Relaxed structures from a DFT study of the asymmetric 61° grain boundary (-5 5 -2)/(-1 1 1) in θ-CuAl2

They can include metastable forms and reference structures, such as a clean host or a free molecule. Learned potentials proposed many of the starting structures, and made any amorphous part.

A form of the boundary (152 Al and 76 Cu atoms), relaxed in r2SCAN:
228
Lattice="8.4873 0 -0.0047 0 12.7705 -0.0038 -4.2216 -3.6957 30.6256" pbc="T T T"
Cu 2.12 0.002 0.004
Al 1.354 6.385 0.002
Al 7.116 6.376 -0.005
Cu 6.35 12.76 -0.008
Al 4.246 1.389 0.331
Al -0.002 9.107 0.473
Al 2.892 4.117 0.807
Al 5.596 4.115 0.799
Cu 2.12 10.503 0.802
Cu 6.361 10.497 0.793
Al -0.003 11.892 1.127
Al 4.242 6.83 1.278
Al 1.356 1.847 1.606
Al 7.135 1.84 1.596
Cu 2.119 8.226 1.59
Cu 6.362 8.223 1.591
Al 4.24 9.61 1.908
Al 0.003 4.568 2.069
Cu 2.121 5.959 2.409
Cu 6.37 5.956 2.405
Al 5.587 12.344 2.386
Al 2.883 12.353 2.404
Al 0 7.352 2.714
Al 4.239 2.293 2.882
Cu 2.123 3.689 3.206
Cu 6.367 3.682 3.188
Al 1.352 10.079 3.188
Al 7.128 10.067 3.182
Al 4.244 5.079 3.534
Al -0.003 0.029 3.67
Cu 2.121 1.422 4.018
Cu 6.359 1.406 4.001
Al 2.891 7.815 3.988
Al 5.587 7.789 3.989
Al -0.006 2.789 4.282
Al 4.226 10.536 4.459
Al 7.139 5.525 4.81
Al 1.369 5.555 4.809
Cu 2.119 11.932 4.81
Cu 6.334 11.9 4.779
Al 4.238 0.557 5.159
Al -0.005 8.265 5.244
Al 2.878 3.273 5.625
Al 5.578 3.256 5.554
Cu 6.332 9.631 5.557
Cu 2.131 9.657 5.567
Al -0.016 10.99 5.83
Al 4.25 6.004 6.086
Al 7.148 0.867 6.374
Cu 2.15 7.405 6.409
Cu 6.339 7.375 6.409
Al 1.367 0.993 6.452
Al 0.1 3.76 6.749
Al 4.24 8.808 6.773
Cu 2.145 5.137 7.212
Cu 6.372 5.059 7.192
Al 5.551 11.44 7.212
Al 2.868 11.471 7.236
Al 0 6.55 7.425
Al 4.135 1.417 7.733
Al 1.349 9.233 7.928
Al 7.117 9.227 7.92
Cu 2.076 2.84 8.052
Al 6.482 2.781 8.087
Al 4.219 4.266 8.35
Al -0.044 -0.927 8.362
Cu 2.041 0.516 8.842
Cu 6.295 0.492 8.79
Al 5.683 6.944 8.871
Al 2.869 7.006 8.88
Al 4.218 9.619 9.383
Cu 6.386 10.934 9.634
Cu 2.056 10.953 9.638
Al 0.124 3.217 9.671
Cu 6.376 4.588 9.728
Cu 2.149 4.669 9.725
Al 4.211 -0.401 9.931
Al 0.004 6.061 10.062
Al 2.841 2.329 10.495
Al 5.561 2.309 10.592
Al -1.367 8.717 10.594
Al 1.354 8.73 10.601
Al 4.253 5.041 11.104
Al -0.013 11.355 11.115
Cu 2.108 0.007 11.314
Cu 6.367 0.006 11.288
Cu 6.344 6.438 11.316
Cu 2.154 6.463 11.324
Al 4.25 7.895 11.514
Al -0.001 1.4 11.586
Al -1.346 4.124 12.105
Al 1.387 4.149 12.115
Al 2.893 10.517 12.095
Al 5.584 10.512 12.093
Al 4.241 0.425 12.672
Al 0.002 6.829 12.727
Cu 2.131 1.832 12.917
Cu 6.364 1.819 12.927
Cu 2.134 8.231 12.948
Cu 6.355 8.219 12.945
Al 4.244 3.249 13.129
Al -0.002 9.62 13.175
Al -1.364 -0.471 13.692
Al 1.361 -0.462 13.698
Al 2.898 5.943 13.731
Al 5.595 5.929 13.72
Al 0.005 2.225 14.284
Al 4.245 8.62 14.302
Cu 2.123 3.641 14.504
Cu 6.375 3.639 14.505
Cu 2.129 10.024 14.52
Cu 6.357 10.023 14.515
Al 4.248 -1.335 14.727
Al 0.002 5.039 14.755
Al 2.896 1.34 15.296
Al 5.598 1.339 15.302
Al -1.349 7.727 15.32
Al 1.353 7.726 15.326
Al 4.247 4.027 15.868
Al 0.001 10.4 15.895
Cu -2.108 -0.958 16.107
Cu 2.119 -0.958 16.102
Cu -2.126 5.426 16.117
Cu 2.126 5.425 16.119
Al 0.004 0.446 16.32
Al 4.243 6.841 16.339
Al -1.346 3.137 16.902
Al 1.351 3.122 16.892
Al 2.888 9.528 16.925
Al 5.613 9.536 16.93
Al 4.251 -0.554 17.447
Al 0.005 5.816 17.493
Cu -2.106 0.846 17.677
Cu 2.115 0.835 17.674
Cu -2.115 7.246 17.695
Cu 2.117 7.234 17.705
Al 4.247 2.236 17.895
Al 0.008 8.641 17.95
Al 1.356 -1.452 18.527
Al -1.335 -1.446 18.529
Al 2.862 4.916 18.507
Al 5.595 4.942 18.517
Al 4.25 7.666 19.036
Al -0.001 1.17 19.108
Cu -2.096 2.628 19.306
Cu 2.095 2.602 19.298
Cu -2.118 9.06 19.334
Cu 2.141 9.059 19.308
Al 4.262 -2.29 19.507
Al -0.004 4.024 19.519
Al 2.895 0.336 20.022
Al 5.616 0.349 20.028
Al -1.312 6.757 20.03
Al 1.408 6.737 20.127
Al 4.245 3.005 20.56
Al 0.038 9.467 20.691
Cu 2.1 4.397 20.897
Cu -2.127 4.477 20.894
Cu -2.137 -1.868 20.988
Cu 2.193 -1.888 20.984
Al 4.125 5.849 20.951
Al 0.031 -0.553 21.239
Al 1.38 2.06 21.742
Al -1.434 2.122 21.751
Cu -2.046 8.573 21.832
Cu 2.208 8.55 21.78
Al 0.03 4.799 22.273
Al 4.293 9.992 22.26
Al -2.234 6.285 22.535
Cu 2.173 6.225 22.57
Al -2.868 -0.161 22.702
Al 2.9 -0.168 22.694
Al 0.114 7.648 22.89
Al 4.249 2.515 23.197
Al -1.302 -2.375 23.41
Al 1.381 -2.405 23.387
Cu 2.104 3.929 23.41
Cu -2.123 4.007 23.43
Al 0.009 0.257 23.849
Al 4.148 5.306 23.873
Cu -2.09 1.69 24.213
Cu 2.099 1.66 24.213
Al 2.882 8.073 24.17
Al -2.899 8.198 24.249
Al -0.001 3.062 24.537
Al 4.265 -1.924 24.792
Al 1.371 5.793 24.997
Cu -2.084 -0.565 25.065
Cu 2.118 -0.591 25.055
Al -1.329 5.809 25.068
Al 4.254 0.801 25.378
Al 0.011 8.509 25.463
Cu 2.13 -2.867 25.812
Cu -2.085 -2.834 25.843
Al -2.891 3.54 25.812
Al 2.879 3.51 25.813
Al 0.023 -1.47 26.163
Al 4.255 6.277 26.341
Al -1.338 1.277 26.634
Al 1.358 1.251 26.634
Cu 2.128 7.644 26.604
Cu -2.11 7.659 26.621
Al 4.252 9.037 26.952
Al 0.005 3.987 27.088
Al -2.879 -1.001 27.44
Al 2.897 -1.013 27.435
Cu -2.118 5.383 27.434
Cu 2.126 5.377 27.416
Al 0.01 6.773 27.74
Al 4.249 1.713 27.908
Al -1.338 -3.279 28.236
Al 1.366 -3.287 28.218
Cu -2.121 3.11 28.217
Cu 2.128 3.107 28.213
Al 4.246 4.498 28.554
Al 0.009 -0.545 28.714
Cu -2.113 0.842 29.031
Cu 2.13 0.84 29.032
Al -2.887 7.225 29.026
Al 2.893 7.218 29.016
Al 0.007 2.235 29.344
Al 4.252 -2.826 29.495
Cu -2.112 -1.431 29.829
Cu 2.129 -1.437 29.82
Al 1.357 4.949 29.815
Al -1.347 4.951 29.823
Al 4.251 -0.042 30.149
Al 0.003 7.676 30.291
